Computed values

orthorhombic ordered Cd0.75Hg0.25O in Pmmm by MACE-MPA-0 (machine-learned potential) (remark: doubtful: it includes the strain energy of another functional's geometry) → formation energy referenced to the Pnma phases of HgO and CdO 46.32 meV/atom